Simulation summary

crystal & method & remark & heat of reaction ΔH at 298 K [kJ mol⁻¹] \\
\hline
Rh(CH$_{2}$CHCH$_{2}$)(CO)$_{2}$ + PH$_{3}$ → RhH(CH$_{2}$CHCH$_{2}$)(PH$_{2}$)(CO)$_{2}$ (gas phase, oxidative addition) & PW6B95-D3(BJ)//ωB97X-D3(BJ) & the same calculation in ωB97M-V missed its lab check on transition metals' reaction enthalpies; a species has a lower, rearranged form & 30.4 \\